## Bi3SbSe6, neutral selenium vacancy (site 2 of 6) in a sheet, 20 atoms/cell
PBE+D4 results
theoretical widest band gap in the vicinity of the Fermi level: 0.521 eV
theoretical energy gap between occupied and unoccupied states: 0.515 eV

## SnCa2PBr3 in P4/mmm
SCAN results
E_f: -1.54 eV/atom

## Hf3Zr2Sn in Pmm2, Na substituting for Zr (site 3 of 3), 1 in 8
PBEsol results
ΔE_sub: 2.04 eV

## beta-nickel monosulfide, (11-20) facet, thickness t = 4.7 Å
LDA results
work function: 5.12 eV

## SiGeO4 in P2_1, (100) facet, thickness t = 13.2 Å
PBE results
E_vac − E_CBM: 5.60 eV

## nickel disilicide in P-3m1, (0001) facet, thickness t = 21.2 Å
revPBE results
work function: 5.28 eV
expt.: NiSi2 (Fm-3m): work function = 5.03 eV

## Ir3NiGe2Si2 in Fmm2
r2SCAN results
E_f: -0.30 eV/atom

## Ni2CoFe5 in Cmm2, (010) facet, thickness t = 7.7 Å
PBEsol results
density of states N(E) averaged over approximately E_F ± 0.2 eV: 1.042 states/eV per atom
degree of spin polarisation around E_F: -43.55 %
maximum site-projected spin moment: 2.858 Bohr magnetons